crystal & system & functional & remark & result \\
\hline
H interstitial in 1:1:4 (In:Ga:Zn) amorphous In-Ga-Zn oxide & model 1 (156 atoms/cell), Fermi level at EC, reservoir ½H2 & HISS & a learned potential made the glass; not checked against measurements & formation energy at the most stable site (charge +1) -0.65 eV; formation energy at the most stable site (charge -1, counting only the hydride at -1) 0.52 eV; formation energy at the most stable site (charge -1, as a hydroxyl beside two trapped electrons) -0.12 eV \\
Cr diffusion along the Σ7 (321)[-111] symmetric tilt grain boundary in fcc Au & - & r²SCAN & this method missed its lab check & segregation energy from its most stable site in bulk Au (negative if bound) 0.00 eV \\